Calculated properties

crystal & symmetry & method & wavelength at the reflectance minimum [nm] & reflectivity at the bottom of the spectral dip [%] \\
\hline
cubic Mg$_2$Nd & Fd-3m & DFT-r2SCAN & 570 & 49 \\
LiRhP & P4/nmm & DFT-r2SCAN & 720 & 26 \\
tetragonal RhCo$_2$Hf$_3$ & P4/mmm & DFT-r2SCAN & 600 & 41 \\
orthorhombic Y$_4$LaS$_6$ & Cmcm & DFT-r2SCAN & 520 & 10 \\
rhombohedral AlZnAu$_6$Ba$_2$ & R-3m & DFT-r2SCAN & 570 & 53 \\
orthorhombic SnZr$_5$ & Cmmm & DFT-r2SCAN & 610 & 50 \\
hexagonal Ni$_3$ScSi$_2$ & P6/mmm & DFT-r2SCAN & 420 & 41 \\
tetragonal AlMgSi & P4/nmm & DFT-r2SCAN & 590 & 30 \\
tetragonal Sn$_2$MgSc$_2$ & P4/mbm & DFT-r2SCAN & 480 & 44 \\
tetragonal Ga$_2$Rh$_2$CaB & P4/mmm & DFT-r2SCAN & 540 & 38 \\
orthorhombic Pt$_2$RhSc$_3$ & Cmmm & DFT-r2SCAN & 460 & 23 \\
trigonal ScYCTe & P-3m1 & DFT-r2SCAN & 440 & 30 \\
tetragonal Rh$_3$ZrSc$_2$ & P4/mmm & DFT-r2SCAN & 440 & 32 \\
orthorhombic AuPd$_2$Mg$_8$ & Immm & DFT-r2SCAN & 580 & 59 \\
cubic AlV$_6$As & Pm-3 & DFT-r2SCAN & 550 & 58 \\
rhombohedral ZnPd$_4$Sc$_2$La & R-3m & DFT-r2SCAN & 560 & 39 \\
orthorhombic RuTmB$_2$ & Pnma & DFT-r2SCAN & 450 & 41 \\
cubic SnNiCoZr & F-43m & DFT-r2SCAN & 500 & 42 \\
SrZn2In2 & I4/mmm & DFT-r2SCAN & 480 & 53 \\
monoclinic Ir$_3$Te$_2$Se$_4$ & C2/m & DFT-r2SCAN & 720 & 42 \\
tetragonal Al$_5$RhLa & P4/mmm & DFT-r2SCAN & 560 & 50 \\
cubic Ni$_6$Y$_{12}$Sr & Im-3 & DFT-r2SCAN & 690 & 54 \\
Ag3IrI2Cl6 & C2/m & r2SCAN+rVV10 & 620 & 8 \\
ZrCuAs2 & P4/nmm & DFT-r2SCAN & 430 & 45 \\
tetragonal SnInRh$_2$ & P4/mmm & DFT-r2SCAN & 700 & 47 \\
hexagonal Zn$_5$Dy & P6/mmm & DFT-r2SCAN & 450 & 52 \\
Ca3Ni2P3 & Cmcm & DFT-r2SCAN & 460 & 26 \\
YNiZn & Pnma & DFT-r2SCAN & 550 & 56 \\
tetragonal Rh$_5$Sc$_4$Ca & P4/mmm & DFT-r2SCAN & 430 & 26 \\
tetragonal CuNi$_2$Sb & I4/mmm & DFT-r2SCAN & 640 & 26 \\
tetragonal Pd$_2$NaGe$_2$ & I4/mmm & DFT-r2SCAN & 520 & 50 \\
hexagonal CuPt$_3$Sc$_3$Ge$_2$ & P-62m & DFT-r2SCAN & 620 & 43 \\